Calculations on FeNi3Ac4O12 (space group P-1) with r2SCAN+U yield a net moment of 0.40 μB per atom.

With DFT (r2SCAN), we obtain for Y4PtAg (space group F-43m) a nearest neighbours (Y–Pt) of 2.83 Å, a nearest neighbours (Ag–Ag) of 3.14 Å and a nearest neighbours (Y–Ag) of 3.24 Å.

Calculations on US2I2 (space group C2/m) with r2SCAN+rVV10 yield an electron mass within layers of 17 m_e, an electron density of states mass of 11 m_e, an effective density of conduction states at 300 K of 9e+20 per cm³, a distance to the next conduction band of its spin of 0.00 eV, a hole mass of 45 m_e and a hole mass within layers of 46 m_e.

Calculations on Al3Pd4ScLa2 (space group P-4m2) with DFT (r2SCAN) yield a resistivity times mean free path along worst axis of 46.6 ×10⁻¹⁶ Ω m².

With DFT (r2SCAN), we obtain for MnWTa2 (space group Pmma) a mean Bader basin volume (Ta) of 14.7 Å³, a mean Bader basin volume (W) of 18.6 Å³ and a mean Bader basin volume (Mn) of 14.2 Å³.

With hybrid DFT (HSE06), we obtain for Cr2Ag2SbS6 (space group C2/m) a calculated band gap of 0.77 eV.

With DFT (r2SCAN), we obtain for Sn6CuLa2 (space group Amm2) (remark: metallic, and in good metals electrons carry most of the heat) a bulk over shear modulus of 1.52, a longitudinal sound speed of 4.03 km/s, a transverse sound speed of 2.39 km/s, a mean sound speed of 2.64 km/s, a Debye temperature of 262 K and a minimum lattice thermal conductivity of 0.54 W/(m K).

Calculations on CeAsO4 (space group P2_1/c) with r2SCAN+U yield a site moments (Ce) of 0.95 μB.

With DFT (r2SCAN), we obtain for Au2Tb5Sb (space group I4/mcm) an interband ε2 (0.5 eV) of 57, an interband ε2 (0.75 eV) of 45, an interband ε2 (1 eV) of 37, an interband ε2 (1.25 eV) of 28, an interband ε2 (1.5 eV) of 20 and an interband ε2 (2 eV) of 12.

Calculations on ordered Sr0.5Ca1.5NBr (space group Pm) with DFT (r2SCAN) yield a nearest neighbours (Ca–N) of 2.44 Å, a nearest neighbours (Sr–N) of 2.58 Å and a nearest neighbours (Ca–Br) of 3.06 Å.

Calculations on SnGa3Sc4 (space group Imm2) with DFT (r2SCAN) yield an interband ε2 (0.5 eV) of 38, an interband ε2 (0.75 eV) of 24, an interband ε2 (1 eV) of 20, an interband ε2 (1.25 eV) of 24, an interband ε2 (1.5 eV) of 25 and an interband ε2 (2 eV) of 16.

With DFT (r2SCAN), we obtain for Ta2Mo4Ga3C3 (space group C2/c) a mean Bader basin volume (Ta) of 13.4 Å³, a mean Bader basin volume (Mo) of 14.0 Å³, a mean Bader basin volume (Ga) of 17.0 Å³ and a mean Bader basin volume (C) of 9.7 Å³.

With DFT (r2SCAN), we obtain for Ag2Ca2Ge (space group C2/m) a mean Bader charge (Ca) of 1.38 e, a mean Bader charge (Ag) of -0.93 e and a mean Bader charge (Ge) of -0.91 e.

Calculations on C11H15N3OS (space group P-1) with hybrid DFT (HSE06) yield a calculated band gap of 3.73 eV.

With r2SCAN+U, we obtain for AcV3B4O12 (space group R3) a mean spins with what they induce (V) of 2 μB.

Calculations on SbS2H (space group Pnma) with r2SCAN+rVV10 yield an electron density of states mass of 1.1 m_e, an effective density of conduction states at 300 K of 3.1e+19 per cm³, a distance to the next conduction band of 0.00 eV, a hole mass of 0.78 m_e, a hole density of states mass of 1.3 m_e and an effective density of valence states at 300 K of 3.5e+19 per cm³.

Calculations on Cu2TlO2 (space group Imma) with r2SCAN+U yield a mean Bader basin volume (Tl) of 25.7 Å³, a mean Bader basin volume (Cu) of 13.0 Å³ and a mean Bader basin volume (O) of 11.8 Å³.

With DFT (r2SCAN), we obtain for EuCsF3 (space group Pm-3m) a volume of 21.8 Å³ per atom.

Calculations on Pd3Ir (space group I4/mmm) with DFT (r2SCAN) yield a mean Bader basin volume (Ir) of 16.4 Å³ and a mean Bader basin volume (Pd) of 14.1 Å³.

Calculations on Al2WTi3 (space group P4/mmm) with DFT (r2SCAN) (remark: metallic, and in good metals electrons carry most of the heat) yield a bulk over shear modulus of 2.03, a longitudinal sound speed of 5.96 km/s, a transverse sound speed of 3.25 km/s, a mean sound speed of 3.62 km/s, a Debye temperature of 427 K and a minimum lattice thermal conductivity of 1.1 W/(m K).

With r2SCAN+rVV10, we obtain for CdAg2Cl4 (space group I-42m) a mean Bader basin volume (Ag) of 23.1 Å³, a mean Bader basin volume (Cd) of 19.7 Å³ and a mean Bader basin volume (Cl) of 29.2 Å³.

Calculations on SnP2O6 (space group Pbca) with r2SCAN+rVV10 yield a mean electron mass of 0.86 electron masses.

With r2SCAN+rVV10, we obtain for C11H16ClNO2 (space group P-1) a calculated least direct gap slope with log volume of -1.54 eV and a hydrostatic bulk modulus of 14.8 GPa.

With DFT (r2SCAN), we obtain for GaRuZrSc (space group P4mm) a field gradient Vzz (Ga) of -0.63 ×10²¹ V/m², a field gradient's asymmetry (Ga) of 0.00, a quadrupole coupling size (Ga) of 2.60 MHz and a highest NQR line (Ga) of 1.30 MHz.

With DFT (r2SCAN), we obtain for MoTiB2 (space group Pmc2_1) a reflectance (450 nm) of 47 %, a reflectance (550 nm) of 52 %, a reflectance (633 nm) of 56 % and a reflectance (650 nm) of 56 %.

With r2SCAN+U, we obtain for GeV2O6 (space group P-1) a mean Bader basin volume (Ge) of 6.1 Å³, a mean Bader basin volume (V) of 6.9 Å³ and a mean Bader basin volume (O) of 12.2 Å³.

With DFT (r2SCAN), we obtain for V5B6 (space group Cmmm) a nearest neighbours (B–B) of 1.73 Å and a nearest neighbours (V–B) of 2.20 Å.

Calculations on LaCm3(PO4)4 (space group Cm) with DFT (r2SCAN) yield a volume of 13.2 Å³ per atom.

With DFT (r2SCAN), we obtain for Tc3GdO12 (space group R3c) an other spins edge below the valence band top of 0.01 eV and an other spins edge above the conduction band bottom of 0.06 eV.

With DFT (r2SCAN), we obtain for Ba6PtAu2O (space group P21/c) a nearest neighbours (Ba–O) of 2.77 Å, a nearest neighbours (Ba–Pt) of 3.07 Å and a nearest neighbours (Ba–Au) of 3.31 Å.

Calculations on Sr2LaPd4Ge4 (space group Immm) with DFT (r2SCAN) yield a plasma frequency of 3.72 eV, a rms Fermi velocity of 5.01 ×10⁵ m/s, a resistivity times mean free path of 18.7 ×10⁻¹⁶ Ω m², a lowest plasma frequency of 2.19 eV, a highest plasma frequency of 4.35 eV and a resistivity times mean free path along best axis of 13.5 ×10⁻¹⁶ Ω m².

With DFT (r2SCAN), we obtain for CuAg12In3 (space group P4/mmm) a permittivity at 633 nm (ε1) of -19 and a permittivity at 633 nm (ε2) of 5.9.